According to GGA-PBEsol, Ga₃Rh₄Sc (R3̄m, no. 166) has an elastic constant C33 of 336.1 GPa, an elastic constant C44 of 73.47 GPa, a Poisson's ratio (Hill average) of 0.321, a longitudinal speed of sound in a polycrystal of 5.555 km/s, a transverse speed of sound in a polycrystal of 2.853 km/s and an elastic Debye temperature of 395.0 K. According to PET-OMAD-S (machine-learned potential), Cu₂MgS₄Si(100) surface (I4̄2m, no. 121) (13.4-Å-thick slab) has a surface energy of 1.01 J/m2. At the r2SCAN+rVV10 level, a germanium atom occupying an arsenic lattice site (Ge_As) in As₂CsKP (Fmmm, no. 69) (site fraction 1/12) shows a net spin moment of the cell of 1 μB and a largest spin moment on one atom of 0.146 μB. According to r²SCAN, AgAu5Zn3Ga6 (P31m) (middle pair) has a lattice constant a of 6.989 Å, a lattice constant c of 13.22 Å and a shortest distance between the two Ag atoms of 4.035 Å. According to r²SCAN, O₆SnTi₂ (P3̄1m, no. 162) has a volume of 10.8 Å³/atom. According to HSE, CoHf₅Zn₄(110) surface (P4/mmm, no. 123) (6.8-Å-thick slab) has a work function of 4.37 eV. At the PET-OMAD-S+D3(BJ) (machine-learned potential) level, a carbon atom occupying an arsenic lattice site (C_As) (site 6 of 6) in Al₂As₃In (P1, no. 1) (site fraction 1/12) shows a substitution energy of 2.29 eV. At the r2SCAN+D3(BJ) level, a 2D sheet of silver tetrachloroaurate (AgAuCl₄) (C2/c, no. 15) (2-layer) (remark: doubtful) shows a hole mass (harmonic mean over directions) of 1.386 m_e. At the BEEF-vdW level, a silicon atom occupying a tellurium lattice site (Si_Te) in Cu₂GeTe₄Zn (I4̄2m, no. 121) (site fraction 1/16) (remark: doubtful: it includes the strain energy of another functional's geometry) shows a substitution energy of 1.67 eV. According to DD-r2SCANH, CaTi2O4-type magnesium aluminate has a calculated widest gap near the Fermi level of 9.208 eV and a calculated gap between filled and empty levels of 9.208 eV. At the GGA-PBEsol level, a chromium atom occupying a tungsten lattice site (Cr_W) in 2H-tungsten diselenide (P6₃/mmc, no. 194) (site fraction 1/8) (remark: doubtful: it includes the strain energy of another functional's geometry) shows a substitution energy of 0.45 eV. At the r²SCAN level, Al₃IrPd₂Y₃ (P6̄2m, no. 189) shows a volume of 19.7 Å³/atom.